Calculated properties

When an O atom (bonded to 3 In; 2.65 Å from the defect) at an O vacancy (charge +2; the missing O was bonded to 1 Ga and 2 Zn; nearest metals Zn at 2.4 Å, Zn at 2.5 Å, Ga at 2.7 Å, In at 2.9 Å and Ga at 3.4 Å) in amorphous mixed oxide of indium, gallium and zinc in the atomic proportions 5:1:3 is calculated with HSE06 on r2SCAN geometries (remark: such values missed their lab check; a learned potential made the glass), the quadrupole coupling C_Q of ¹⁷O is 5.47 MHz.
When an In atom (with a share of the trapped electrons; neighbours O at 2.10, 2.20, 2.30 and 2.40 Å; nearest metal Zn at 2.68 Å; 4.08 Å from the defect) at interstitial H (charge -1; as a hydroxyl; nearest metals Ga at 2.4 Å, Zn at 2.5 Å, Zn at 2.6 Å, Ga at 2.8 Å and Ga at 3.0 Å) in amorphous mixed oxide of indium, gallium and zinc in the atomic proportions 1:1:4 is calculated with HSE06 ΔSCF on r2SCAN geometries (remark: not checked against measurements; a learned potential made the glass; it may ionize in a larger cell; metals trap two of the electrons, and in HSE06 such forms are almost never as stable as charge +1; without the cell's charged background, about 0.2 eV higher per unit of positive charge), the core-level In 3d binding-energy shift (relative to its element's mean in the defect-free film) is -0.68 eV.
When the reaction Ru(EtCp)* + H* → Ru* + EtCpH* on Al-terminated RuAl(100) (EtCpH: 1-ethylcyclopentadiene) is calculated with harmonic transition-state theory on RPBE//rev-vdW-DF2 (remark: the saddle is only one stage's, and another may be higher; a much lower path may exist; DFT didn't follow the whole path), the log10 of the forward rate constant in s⁻¹ (200 °C, per site at unit coverages) is -14.6, the log10 of the forward rate constant in s⁻¹ (300 °C, per site at unit coverages) is -9.8, the log10 of the forward rate constant in s⁻¹ (400 °C, per site at unit coverages) is -6.3 and the log10 of the backward rate constant in s⁻¹ (300 °C, per site at unit coverages) is 6.0.
We ran ωB97X-D3(BJ) on the reactant complex (RC) for Si(OCH3)3(CH2CH2CH3) + SiH3NHSiH3 → Si(OCH3)2(N(SiH3)2)(CH2CH2CH3) + CH3OH in the gas phase (singlet; second reactant: a molecular model of an imide bridge; surface modeled: silicon nitride) and found that its H-O distance (bond that the reaction forms) is 2.05 Å and its H-O Mayer bond order (bond that the reaction forms) is 0.00.
When the step along [1-11] on the (110) surface of NiAl (Pm-3m) (unreconstructed, one layer high, from the vicinal (3 2 -1) surface with terraces 5.8 Å wide, for the Ni atom with 8 neighbours within 2.98 Å) is calculated with GGA-PBEsol, the outward displacement from the bulk site (normal to the vicinal surface) is -0.22 Å, the mean change in its bond lengths from the bulk is -3.6 % and the centre of its occupied d states (relative to the Fermi level) is -1.80 eV.
We ran r2SCAN+rVV10 on Pt(111)-supported Co6 cluster (minimum-energy surface-parallel geometry) (remark: includes a change of the slab's own moment) and found that its shortest Co-Co distance within the cluster is 2.42 Å, its shortest distance to a surface Pt atom is 2.44 Å, its net Bader charge on the cluster is 2.11 e, its net Hirshfeld spin moment on the cluster is 13.2 μB and its adhesion energy against the free cluster frozen in this shape (positive if bound) is 14.70 eV.
When the recoil ejection of Al from the surface of Al(100) without adsorbates (kick 25° from the outward normal at a random open azimuth to the Al atom, which has 8 Al-Al bonds to the surface and is outermost, 1.27 nm² cell at 0 K, one trajectory after a recoil of 5.666 eV) is calculated with r2SCAN molecular dynamics, the force pulling the Al back (at 77.48 fs) is 1.09 eV/Å, the force pulling the Al back (at 95.29 fs) is 0.89 eV/Å, the force pulling the Al back (at 117.26 fs) is 0.45 eV/Å and the force pulling the Al back (at 145.65 fs) is 0.23 eV/Å.
When the CCN adsorbate on Ru(0001) is calculated with RPBE//rev-vdW-DF2 (remark: the same calculation in rev-vdW-DF2 missed its lab check), the formation energy (against CH4(g), NH3(g) and H2(g)) is 4.09 eV.
When an isolated pair of neutral Cs and Pt atoms (lowest electronic state found, head-on collision, by centre-of-mass energy) is calculated with scalar-relativistic Hartree-Fock (remark: not checked against measurements), the distance of closest approach (at 300 eV) is 1.037 Å, the distance of closest approach (at 1000 eV) is 0.777 Å and the distance of closest approach (at 3000 eV) is 0.571 Å.
We ran r²SCAN on interstitial Al in wurtzite AlN (P63mc) (charge +3) and found that its Bader charge of N (one atom 2.5 Å from the defect's centre) is -2.40 e, its Bader charge of Al (one atom 2.7 Å from the defect's centre) is 2.40 e, its Bader charge of Al (mean over 2 atoms 3.6 Å from the defect's centre) is 2.40 e, its Bader charge of N (one atom 3.6 Å from the defect's centre) is -2.39 e and its Bader charge of N (one atom 4.1 Å from the defect's centre) is -2.44 e.
When an adlayer of Me-amd on Ni/Si-terminated NiSi(010) (axes b < a < c) (1.16 nm² cell, Me-amd: N,N'-dimethylacetamidinate) is calculated with optB88-vdW//rev-vdW-DF2 (remark: not checked against measurements), the mean formation energy per adsorbate (0.9 per nm², against CH4(g), NH3(g) and H2(g)) is 2.08 eV, the mean formation energy per adsorbate (1.7 per nm², against CH4(g), NH3(g) and H2(g)) is 2.21 eV, the mean formation energy per adsorbate (2.6 per nm², against CH4(g), NH3(g) and H2(g)) is 2.33 eV and the mean formation energy per adsorbate (3.5 per nm², against CH4(g), NH3(g) and H2(g)) is 2.68 eV.
We ran r2SCAN + T-matrix and Boltzmann transport on Ag substituting for In (Ag_In) in bixbyite In2O3 (In(C2) site, charge q = 0, n_def = 1e20 cm⁻³) (remark: this method missed its lab check; the change in the bonds probably reaches beyond the atoms calculated) and found that its lattice thermal conductivity at 200 K is 21.3 W/(m K), its lattice thermal conductivity at 400 K is 9.30 W/(m K) and its lattice thermal conductivity at 600 K is 6.20 W/(m K).
When polar o-HfO2 co-doped on the cation sublattice with Ba (6.25%) and Mo (6.25%) (no applied stress, one SQS realization with cell contents Hf28Ba2Mo2O64) is calculated with GGA-PBEsol (remark: not checked against measurements), the mean optical permittivity is 5.43.
When an In atom (with a share of the trapped electrons; neighbours O at 2.19, 2.21, 2.22, 2.34 and 2.52 Å; nearest metal In at 2.66 Å; 4.64 Å from the defect) at an O vacancy holding one H (charge -1; as H on metal; the missing O was bonded to 1 In, 1 Ga and 1 Zn; nearest metals Zn at 1.5 Å, Ga at 2.0 Å, In at 2.8 Å, In at 3.2 Å and Ga at 3.3 Å) in amorphous InGaZnO4 quenched at 270 K/ps is calculated with LAK ΔSCF on r2SCAN geometries (remark: not checked against measurements; a learned potential made the glass; it may ionize in a larger cell; metals trap two of the electrons, and in HSE06 such forms are almost never as stable as charge +1; without the cell's charged background, about 0.2 eV higher per unit of positive charge), the core-level In 3d binding-energy shift (relative to its element's mean in the defect-free film) is -0.47 eV.
We ran LAK on r2SCAN geometries on an O atom (bonded to 3 In and 1 Zn; 3.42 Å from the defect) at an O vacancy (charge 0; the missing O was bonded to 3 In; nearest metals In at 1.5 Å, In at 1.9 Å, In at 2.6 Å, In at 3.0 Å and In at 3.5 Å) in amorphous In-Ga-Zn oxide (In:Ga:Zn = 10:1:1) (remark: such values missed their lab check; a learned potential made the glass) and found that its quadrupole coupling C_Q of ¹⁷O is 2.20 MHz.
We ran r2SCAN+rVV10 on H2S adsorbed on freestanding graphene (intact molecule, surface coverage 0.77 nm^-2) and found that its shortest nonbonded distance from adsorbate S to surface C is 3.33 Å and its largest change in S-H bond length on adsorption is 0.002 Å.